First-principles data

When orthorhombic B2 Cr2 Ni1 (#71) is calculated with r2SCAN meta-GGA, the maximum magnetic moment on an individual atom is 1.89 μ_B, the saturation magnetic polarisation Js is 0.00 T and the E(lowest non-FM order) − E(FM) is -146 meV per magnetic atom.
When Li2HfMoO4 (I-4m2) is calculated with r2SCAN meta-GGA, the maximum magnetic moment on an individual atom is 1.06 μ_B, the saturation magnetic polarisation Js is 0.27 T, the modulus of the electron spin polarization P(EF) is 40 % and the E(lowest non-FM order) − E(FM) is 0.0 meV per magnetic atom.
We ran r2SCAN meta-GGA on Ti3O5 (C2/m) (remark: the magnetic order is undecided) and found that its maximum magnetic moment on an individual atom is 0.10 μ_B and its modulus of the electron spin polarization P(EF) is 24 %.
We ran r²SCAN+U on Cs3NiO2(SeO3) (P-1) and found that its maximum magnetic moment on an individual atom is 0.78 μ_B, its saturation magnetic polarisation Js is 0.00 T and its E(lowest non-FM order) − E(FM) is -5 meV per magnetic atom.
When tetragonal C1 Ca1 Gd2 Sn1 (#123) is calculated with r2SCAN meta-GGA, the maximum magnetic moment on an individual atom is 6.97 μ_B, the saturation magnetic polarisation Js is 0.00 T, the modulus of the electron spin polarization P(EF) is 0.0 % and the E(lowest non-FM order) − E(FM) is -13 meV per magnetic atom.
When Ti5Be2B4 (Cmmm) is calculated with r2SCAN meta-GGA, the maximum magnetic moment on an individual atom is 0.59 μ_B, the saturation magnetic polarisation Js is 0.00 T, the modulus of the electron spin polarization P(EF) is 0.0 % and the E(lowest non-FM order) − E(FM) is -18.2 meV per magnetic atom.
When Mn3O2F4 (P41212) is calculated with r²SCAN+U, the maximum magnetic moment on an individual atom is 3.87 μ_B, the saturation magnetic polarisation Js is 1.46 T, the modulus of the electron spin polarization P(EF) is 100 % and the E(lowest non-FM order) − E(FM) is 44 meV per magnetic atom.
When triclinic Fe1 Mg2 Mo1 O6 (#1) is calculated with r²SCAN+U, the maximum magnetic moment on an individual atom is 3.34 μ_B, the saturation magnetic polarisation Js is 0.00 T and the E(lowest non-FM order) − E(FM) is -4.4 meV per magnetic atom.
When tetragonal N3 O2 U3 Yb2 (#139) is calculated with r2SCAN meta-GGA, the maximum magnetic moment on an individual atom is 1.57 μ_B, the saturation magnetic polarisation Js is 0.00 T, the modulus of the electron spin polarization P(EF) is 0.0 % and the E(lowest non-FM order) − E(FM) is -6 meV per magnetic atom.
When monoclinic Co1 F4 Mn1 (#8) is calculated with r²SCAN+U, the maximum magnetic moment on an individual atom is 4.27 μ_B, the saturation magnetic polarisation Js is 0.00 T and the E(lowest non-FM order) − E(FM) is -14 meV per magnetic atom.
We ran r2SCAN meta-GGA on orthorhombic Ge1 Lu1 Mn4 P1 (#31) and found that its maximum magnetic moment on an individual atom is 3.35 μ_B, its saturation magnetic polarisation Js is 0.00 T and its modulus of the electron spin polarization P(EF) is 0.0 %.
When rhombohedral Li3 Nb3 Ni2 O12 (#146) is calculated with r2SCAN meta-GGA (remark: the magnetic order is undecided), the maximum magnetic moment on an individual atom is 1.61 μ_B, the saturation magnetic polarisation Js is 0.12 T and the E(lowest non-FM order) − E(FM) is 0.0 meV per magnetic atom.
When trigonal Ca1 Cl6 Eu2 (#147) is calculated with r2SCAN meta-GGA, the maximum magnetic moment on an individual atom is 6.89 μ_B, the saturation magnetic polarisation Js is 0.73 T and the E(lowest non-FM order) − E(FM) is 1 meV per magnetic atom.
We ran GGA-PBE on orthorhombic Te6 Th2 U1 (#71) and found that its maximum magnetic moment on an individual atom is 2.67 μ_B, its saturation magnetic polarisation Js is 0.00 T, its modulus of the electron spin polarization P(EF) is 0.0 % and its E(lowest non-FM order) − E(FM) is 0.0 meV per magnetic atom.
We ran r²SCAN+rVV10 on hexagonal S3 Se1 Ta2 (#187) and found that its maximum magnetic moment on an individual atom is 0.36 μ_B, its saturation magnetic polarisation Js is 0.13 T, its modulus of the electron spin polarization P(EF) is 49 % and its E(lowest non-FM order) − E(FM) is 0.0 meV per magnetic atom.
We ran r²SCAN+rVV10 on orthorhombic Br6 Cs1 Li1 W1 (#47) and found that its maximum magnetic moment on an individual atom is 1.22 μ_B, its saturation magnetic polarisation Js is 0.00 T and its E(lowest non-FM order) − E(FM) is -59 meV per magnetic atom.
When trigonal Ar1 Br2 C1 Cr2 (#164) is calculated with r²SCAN+rVV10, the maximum magnetic moment on an individual atom is 2.40 μ_B, the saturation magnetic polarisation Js is 0.00 T and the E(lowest non-FM order) − E(FM) is -350 meV per magnetic atom.
When MoCl3 (P63/mcm) is calculated with r²SCAN+rVV10, the maximum magnetic moment on an individual atom is 2.09 μ_B and the saturation magnetic polarisation Js is 0.34 T.
We ran GGA-PBE on hexagonal Al2 Ce1 Ir3 (#191) and found that its maximum magnetic moment on an individual atom is 0.39 μ_B, its saturation magnetic polarisation Js is 0.04 T, its modulus of the electron spin polarization P(EF) is 45 % and its E(lowest non-FM order) − E(FM) is 1 meV per magnetic atom.
We ran r2SCAN meta-GGA on Sr2CuF6 (Cmce) (remark: the magnetic order is undecided) and found that its maximum magnetic moment on an individual atom is 0.76 μ_B, its saturation magnetic polarisation Js is 0.10 T and its E(lowest non-FM order) − E(FM) is 0.0 meV per magnetic atom.
We ran r2SCAN meta-GGA on tetragonal Gd1 Mg8 Ru1 (#123) (remark: the magnetic order is undecided) and found that its maximum magnetic moment on an individual atom is 7.12 μ_B, its saturation magnetic polarisation Js is 0.00 T, its modulus of the electron spin polarization P(EF) is 0.0 % and its E(lowest non-FM order) − E(FM) is -1 meV per magnetic atom.
When orthorhombic Np1 O8 Po1 V2 (#44) is calculated with r2SCAN meta-GGA, the maximum magnetic moment on an individual atom is 3.04 μ_B, the saturation magnetic polarisation Js is 0.34 T and the E(lowest non-FM order) − E(FM) is 31 meV per magnetic atom.
When triclinic O12 Pd1 Ru1 S3 (#2) is calculated with r2SCAN meta-GGA, the maximum magnetic moment on an individual atom is 1.38 μ_B, the saturation magnetic polarisation Js is 0.00 T and the E(lowest non-FM order) − E(FM) is -13 meV per magnetic atom.
When Y2Co15Al2 (R-3m) is calculated with r2SCAN meta-GGA, the maximum magnetic moment on an individual atom is 1.83 μ_B, the saturation magnetic polarisation Js is 1.12 T, the modulus of the electron spin polarization P(EF) is 46 % and the E(lowest non-FM order) − E(FM) is 133 meV per magnetic atom.
We ran GGA-PBE on Mn4Mo3O13 (I-42m) and found that its maximum magnetic moment on an individual atom is 3.75 μ_B, its saturation magnetic polarisation Js is 0.00 T and its E(lowest non-FM order) − E(FM) is -92 meV per magnetic atom.
We ran r2SCAN meta-GGA on Mn2Se2S (Fddd) and found that its maximum magnetic moment on an individual atom is 4.01 μ_B, its saturation magnetic polarisation Js is 0.92 T, its modulus of the electron spin polarization P(EF) is 100 % and its E(lowest non-FM order) − E(FM) is 9 meV per magnetic atom.
We ran r2SCAN meta-GGA on tetragonal Be1 Fe2 Ni3 (#123) (remark: the magnetic order is undecided) and found that its maximum magnetic moment on an individual atom is 2.97 μ_B, its saturation magnetic polarisation Js is 1.32 T, its modulus of the electron spin polarization P(EF) is 39 % and its E(lowest non-FM order) − E(FM) is 3.1 meV per magnetic atom.
When monoclinic Cu4 La2 O7 (#12) is calculated with r²SCAN+rVV10, the maximum magnetic moment on an individual atom is 0.51 μ_B, the saturation magnetic polarisation Js is 0.00 T and the E(lowest non-FM order) − E(FM) is -56.7 meV per magnetic atom.
We ran r2SCAN meta-GGA on hexagonal Ge6 Li1 Mn6 (#191) (remark: the magnetic order is undecided) and found that its maximum magnetic moment on an individual atom is 2.53 μ_B, its saturation magnetic polarisation Js is 0.90 T, its modulus of the electron spin polarization P(EF) is 31 % and its E(lowest non-FM order) − E(FM) is 1 meV per magnetic atom.
When cubic F6 Ge1 Mn1 (#225) is calculated with r²SCAN+U+rVV10, the maximum magnetic moment on an individual atom is 4.26 μ_B, the saturation magnetic polarisation Js is 0.00 T and the E(lowest non-FM order) − E(FM) is -6 meV per magnetic atom.
We ran GGA-PBE on vacancy-ordered double perovskite cesium hexachlorotungstate(IV) (#225) and found that its maximum magnetic moment on an individual atom is 1.16 μ_B, its saturation magnetic polarisation Js is 0.08 T, its modulus of the electron spin polarization P(EF) is 100 % and its E(lowest non-FM order) − E(FM) is 20 meV per magnetic atom.
We ran r2SCAN meta-GGA on orthorhombic Cu1 F1 Na1 O1 (#47) and found that its maximum magnetic moment on an individual atom is 0.45 μ_B, its saturation magnetic polarisation Js is 0.00 T, its modulus of the electron spin polarization P(EF) is 0.0 % and its E(lowest non-FM order) − E(FM) is -24 meV per magnetic atom.